{"formula": "orthorhombic gadolinium chromium oxide Gd2Cr3O12", "sg": "Pba2, No. 32", "xc": "DFT (r2SCAN)", "bulk modulus [GPa]": 44}
{"formula": "orthorhombic TeSO5", "sg": "P212121, No. 19", "xc": "r2SCAN+rVV10", "density [g/cm³]": 4.34, "energy above competing phases [meV/atom]": 10, "cohesive energy [eV/atom]": 4.09}
{"formula": "triclinic molybdenum sulfide MoS8", "sg": "P-1, No. 2", "xc": "r2SCAN+D4", "shear modulus [GPa]": 14, "Young's modulus [GPa]": 34}
{"formula": "cubic scandium ruthenium bismuth antimonide Sc32RuBi15Sb16", "sg": "Pm-3m, No. 221", "xc": "r2SCAN+rVV10", "volume [Å³/atom]": 25.7}
{"formula": "tetragonal La-Sc-Mo-Al compound La3ScMo8Al16", "sg": "I4/mmm, No. 139", "xc": "DFT (r2SCAN)", "mean energy of a set of vacancies [eV]": 1.66}
{"formula": "triclinic Bi2GeTe5", "sg": "P-1, No. 2", "case": "neutral germanium vacancy defect (Vac_Ge)", "xc": "r2SCAN+rVV10", "change of the net moment by a vacancy [μB]": 0.00}
{"formula": "trigonal nickel technetium oxide NiTc2O8", "sg": "P-3, No. 147", "xc": "r2SCAN+U", "shear modulus [GPa]": 13, "Young's modulus [GPa]": 31}
{"formula": "Y6Pt7Cu", "sg": "R-3", "case": "(4-3-11) surface", "xc": "DFT (r2SCAN)", "work function [eV]": 3.43}